Calculated properties

- MgIn2O4 [I4/mmm]: GGA-PBEsol (remark: doubtful: it includes the strain energy of another functional's geometry) formation energy per atom -1.54 eV per atom
- monoclinic CsRb$_3$Fe$_2$O$_5$ [#15]: PBE+U formation energy per atom -1.67 eV per atom